DFT results

ScTiN (P3m1, #156), on the lattice of ScZrN
functional: DFT-PBEsol
basal-plane ρλ: 15.66 10⁻¹⁶ Ω m²
ρλ along the c-axis: 18.90 10⁻¹⁶ Ω m²

In₃AlAsSb₃ (P3m1, #156)
functional: PET-OMAD-S (machine-learned potential)
modulus of rigidity (Hill average): 21.64 GPa
VRH-averaged elastic modulus E: 56.10 GPa
C11: 74.87 GPa
C12: 33.70 GPa
C13: 26.47 GPa
C33: 90.08 GPa